Calculations on MnRhAs2 (No. 31) with r2SCAN yield a V/N of 16.2 Å3/atom. With r2SCAN+U shifted to the HSE06 gap, we obtain for orthorhombic perovskite samarium orthoferrite (remark: 4f levels left out) a threshold energy for direct absorption of 1 per micrometer of 3.75 eV, a computed onset–gap separation (E_onset − E_gap) of 0.12 eV, a threshold energy for direct absorption of 10 per micrometer of 3.96 eV, a 589 nm absorption coefficient due to k-conserving transitions of 0.00 per μm and an ideal solar cell efficiency for a 0.5 μm thick absorber with direct absorption only of 0.5 %. With r2SCAN+U, we obtain for Ra3CoTa2O9 (P-3m1) a VB1–VB2 splitting in the spin channel of the VBM of 0.05 eV. Calculations on Zr2Ni2P3 (No. 12) with r2SCAN yield a computed band-gap energy of 0.00 eV.